Calculated properties

r²SCAN predicts that a-SiO$_2$/(Al,Ta)O$_x$/a-HfO$_2$ (Al:Ta = 50:50 in the interlayer) (remark: a learned potential made the glass) has a thickness increase of 2.63 Å and a relative energy per cation (crystalline oxide = 0) of 0.337 eV. r²SCAN predicts that amorphous SiO2/HfO2 with an oxide layer of 50% Tb and 50% Tl (remark: a learned potential made the glass) has a thickness increase of 2.65 Å and a relative energy per cation (crystalline oxide = 0) of -0.359 eV. r²SCAN gives a-SiO$_2$/(Ti,Po)O$_x$/a-HfO$_2$ (Ti:Po = 75:25 in the interlayer) (remark: a learned potential made the glass) a thickness increase of 2.58 Å and a relative energy per cation (crystalline oxide = 0) of 0.091 eV. r²SCAN gives BO_x-inserted amorphous SiO$_2$/HfO$_2$ (remark: a learned potential made the glass) a thickness increase of 2.22 Å and a relative energy per cation (crystalline oxide = 0) of 0.133 eV.